Computed values

Formula; System; Method; Remark; Result
H2O adsorbed on TiN(111) terminated by a complete F layer on the sites of the next N layer; coverage 1.08 per nm², intact; r2SCAN+rVV10; an idealized termination; "E_def,surf 0.02 eV; adsorbate strain energy (distortion/interaction analysis) 0.00 eV; interaction energy of the deformed adsorbate and surface -0.17 eV; non-local dispersion part of the adsorption energy -0.08 eV; change in zero-point vibrational energy on adsorption 0.03 eV; top harmonic vibrational wavenumber of the adsorbate 3898 cm^-1"
SiH(NMe2)3 adsorbed on bare Ru(0001); coverage 0.99 per nm², intact; r2SCAN+rVV10; at best metastable, as a reacted form is lower in r2SCAN+rVV10; "E_def,surf 0.31 eV; adsorbate strain energy (distortion/interaction analysis) 2.03 eV; interaction energy of the deformed adsorbate and surface -4.45 eV; non-local dispersion part of the adsorption energy -1.27 eV"
EtNH2 adsorbed on amorphous HfO2 with 6.7 OH per nm²; coverage 0.84 per nm², intact; r2SCAN+rVV10; one small patch, and a learned potential made the glass; "E_def,surf 0.22 eV; adsorbate strain energy (distortion/interaction analysis) 0.03 eV; interaction energy of the deformed adsorbate and surface -1.60 eV; non-local dispersion part of the adsorption energy -0.38 eV"
HfCl4 adsorbed on Si(111), with one Cl on each top Si atom; coverage 0.87 per nm², intact; r2SCAN+rVV10; -; "E_def,surf 0.00 eV; adsorbate strain energy (distortion/interaction analysis) 0.00 eV; interaction energy of the deformed adsorbate and surface -0.34 eV; non-local dispersion part of the adsorption energy -0.25 eV; change in zero-point vibrational energy on adsorption 0.01 eV; top harmonic vibrational wavenumber of the adsorbate 399 cm^-1"
EtCOOH adsorbed on amorphous SiO2 with 4.1 Si-CH3 per nm²; coverage 0.69 per nm², intact; r2SCAN+rVV10; "one small patch, and a learned potential made the glass; at best metastable, as a reacted form is lower in r2SCAN+rVV10"; "E_def,surf 0.07 eV; adsorbate strain energy (distortion/interaction analysis) 0.05 eV; interaction energy of the deformed adsorbate and surface -0.75 eV; non-local dispersion part of the adsorption energy -0.46 eV"
H2O2 on β-Si3N4(0001) with surface coverages of 6.0 NH2/nm² and 6.0 NH/nm²; coverage 0.67 per nm², intact; r2SCAN+rVV10; -; "E_def,surf 0.30 eV; adsorbate strain energy (distortion/interaction analysis) 0.06 eV; interaction energy of the deformed adsorbate and surface -1.09 eV; non-local dispersion part of the adsorption energy -0.16 eV; change in zero-point vibrational energy on adsorption 0.07 eV; top harmonic vibrational wavenumber of the adsorbate 3112 cm^-1"
Cl2 adsorbed on bare amorphous InGaZnO4; coverage 0.86 per nm², intact; r2SCAN+rVV10; "partly dissociated, with a bond stretched by over 18%; one small patch, and a learned potential made the glass; at best metastable, as a reacted form is lower in r2SCAN+rVV10"; "E_def,surf 0.80 eV; adsorbate strain energy (distortion/interaction analysis) 0.82 eV; interaction energy of the deformed adsorbate and surface -2.71 eV; non-local dispersion part of the adsorption energy -0.24 eV; change in zero-point vibrational energy on adsorption 0.03 eV; top harmonic vibrational wavenumber of the adsorbate 406 cm^-1"
SiCl4 on fluorinated anatase TiO2(101) (5.2 terminal and 5.2 bridging F per nm²); coverage 0.86 per nm², intact; r2SCAN+rVV10; -; "E_def,surf 0.00 eV; adsorbate strain energy (distortion/interaction analysis) 0.00 eV; interaction energy of the deformed adsorbate and surface -0.36 eV; non-local dispersion part of the adsorption energy -0.28 eV; change in zero-point vibrational energy on adsorption 0.01 eV; top harmonic vibrational wavenumber of the adsorbate 615 cm^-1"
SF4 adsorbed on the fluorinated α-Al2O3(0001) surface with a bridging F density of 15.3 nm⁻²; coverage 0.73 per nm², intact; r2SCAN+rVV10; -; "E_def,surf 0.00 eV; adsorbate strain energy (distortion/interaction analysis) 0.00 eV; interaction energy of the deformed adsorbate and surface -0.28 eV; non-local dispersion part of the adsorption energy -0.19 eV; change in zero-point vibrational energy on adsorption 0.01 eV; top harmonic vibrational wavenumber of the adsorbate 860 cm^-1"
SiMeCl3 adsorbed on Si0.5Ge0.5(100)-(2×1), with one H on each dimer atom; coverage 0.82 per nm², intact; r2SCAN+rVV10; one random arrangement of the alloy; "E_def,surf 0.01 eV; adsorbate strain energy (distortion/interaction analysis) 0.00 eV; interaction energy of the deformed adsorbate and surface -0.34 eV; non-local dispersion part of the adsorption energy -0.29 eV"
EtOH adsorbed on Ge(100)-(2×1), with one OH and one H on each dimer, and every OH on the same side of the row; coverage 0.78 per nm², intact; r2SCAN+rVV10; -; "E_def,surf 0.06 eV; adsorbate strain energy (distortion/interaction analysis) 0.01 eV; interaction energy of the deformed adsorbate and surface -0.89 eV; non-local dispersion part of the adsorption energy -0.20 eV"
GaI3 on clean Cu(111); coverage 1.14 per nm², intact; r2SCAN+rVV10; "partly dissociated, with a bond stretched by over 18%; at best metastable, as a reacted form is lower in r2SCAN+rVV10"; "E_def,surf 0.05 eV; adsorbate strain energy (distortion/interaction analysis) 3.27 eV; interaction energy of the deformed adsorbate and surface -6.30 eV; non-local dispersion part of the adsorption energy -0.79 eV; change in zero-point vibrational energy on adsorption -0.01 eV; top harmonic vibrational wavenumber of the adsorbate 116 cm^-1"
OH adsorbed on the Mo(110)(2×1)-O surface with O in threefold hollows at 1/2 ML; coverage 0.89 per nm², intact; r2SCAN+rVV10; -; "E_def,surf 0.16 eV; adsorbate strain energy (distortion/interaction analysis) 0.01 eV; interaction energy of the deformed adsorbate and surface -4.45 eV; non-local dispersion part of the adsorption energy -0.16 eV; change in zero-point vibrational energy on adsorption 0.14 eV; top harmonic vibrational wavenumber of the adsorbate 3707 cm^-1"
WF6 adsorbed on hydroxylated wurtzite ZnO(10-10), with 3.0 terminal OH, 3.0 bridging OH and 3.0 H2O per nm²; coverage 0.75 per nm², intact; r2SCAN+rVV10; a bond of the surface opens; "E_def,surf 4.38 eV; adsorbate strain energy (distortion/interaction analysis) 4.52 eV; interaction energy of the deformed adsorbate and surface -10.72 eV; non-local dispersion part of the adsorption energy -0.42 eV"
ZrCl4 adsorbate on the (010) face of fluorinated β-Ga2O3, 2.9 terminal F/nm² and 8.7 bridging F/nm²; coverage 0.73 per nm², intact; r2SCAN+rVV10; "the surface is metastable, as it has a lower form; a bond of the surface opens"; "E_def,surf 3.23 eV; adsorbate strain energy (distortion/interaction analysis) 3.57 eV; interaction energy of the deformed adsorbate and surface -9.15 eV; non-local dispersion part of the adsorption energy -0.67 eV; change in zero-point vibrational energy on adsorption 0.06 eV; top harmonic vibrational wavenumber of the adsorbate 406 cm^-1"
Ru(acac)3 adsorbed on hydroxylated monoclinic ZrO2(-111), with 4.5 bridging OH per nm²; coverage 0.56 per nm², intact; r2SCAN+rVV10; "partly dissociated, with a bond stretched by over 18%; a bond of the surface opens"; "E_def,surf 0.63 eV; adsorbate strain energy (distortion/interaction analysis) 2.39 eV; interaction energy of the deformed adsorbate and surface -4.90 eV; non-local dispersion part of the adsorption energy -1.05 eV"